Zr4Au2ZnHg [Cmmm] by PET-OMAD-S (machine-learned potential) => Zr$_{2}$AuZn–Zr$_{2}$AuHg mixing energy (I4/mmm endmembers as reference) 6.329 meV per atom